| Crystal | Case | Functional | Remark | Shortest bond length B-Cl [Å] | Longest bond length B-Cl [Å] | Bond length B-N (to the surface) [Å] | Height above the adsorbate-free surface's top heavy atom [Å] |
|---|---|---|---|---|---|---|---|
| AlN(0001) with 0.75 ML NH2 and 0.25 ML NH3 together capping every top Al atom | B atom (bonded to 3 Cl, and to N of the surface) of intact adsorbed BCl3, 1.00 nm⁻² coverage | r2SCAN+rVV10 | the slab has an unscreened polarization field | 1.85 | 1.89 | 1.60 | 1.8 |